DFT results

crystal; case; theory; remark; core-level O 1s binding energy (from the vacuum level of the adsorbate-free surface, calibrated to one measured line) [eV]; core-level O 1s binding-energy shift (relative to the substrate's own line) [eV]; initial-state part of the O 1s shift (relative to the substrate's own line) [eV]; final-state (screening) part of the O 1s shift (relative to the substrate's own line) [eV]
amorphous SiO2 bearing 4.1 OH groups per square nanometer; "surface O atom (bonded to Si, and to Zr of the adsorbate; accepting an H bond from O; 0.2 Å below the adsorbate-free surface's top heavy atom) beside reacted ZrCp(NMe2)3 (turned into C11H24N3Zr (with H from the slab, on O)), θ = 0.69 nm⁻²"; r2SCAN ΔSCF on r2SCAN+rVV10 geometries; "its lab check passed, but had no case like this; one small patch, and a learned potential made the glass; the surface is metastable, as it has a lower form; other products may be lower"; 536.18; -2.02; -1.29; -0.73